DFT results

trigonal SnSi3O8 in P3, trigonal, at 1.5 GPa by GLLB-SC => electron effective mass 0.87 electron masses
orthorhombic GaScYN3 in Imm2, orthorhombic, in the YScAlN3 lattice by GGA-PBEsol => computed smallest direct gap 1.481 eV
monoclinic ScLaO3 in P21/m, monoclinic, in the LaYO3 lattice by GGA-PBE => mean distance to the nearest neighbour 2.178 Å, mean distance from the Sc site to its 7 nearest neighbours 2.382 Å
trigonal AuGa3In2Sb6 in P3m1, trigonal by DFT-LDA => computed band gap 0.00 eV